First-principles data

Crystal	Case	Method	Remark	Result
an extra Cu atom in amorphous La2Hf2O7	charge +2, Fermi level at mid-gap, mean over cells' lowest sites	PBEsol on r²SCAN geometries	not checked against measurements; a learned potential made the glass	solution energy referenced to bulk Cu 1.96 eV; solution energy relative to a free Cu atom -2.12 eV
amorphous In-Ga-O with In:Ga = 3:1	Ga atom (neighbours O at 1.80, 1.85, 1.88 and 1.89 Å; nearest metal In at 2.96 Å; 2.99 Å from the defect) at an O vacancy (charge +2; the missing O was bonded to 2 In and 1 Ga; nearest metals In at 2.4 Å, In at 2.5 Å, Ga at 3.0 Å, In at 3.2 Å and Ga at 3.4 Å)	HSE06 ΔSCF on r²SCAN geometries	not checked against measurements; a learned potential made the glass; without the cell's charged background, about 0.2 eV higher per unit of positive charge	gallium 2p core-level binding energy minus its mean value in the film without defects 0.17 eV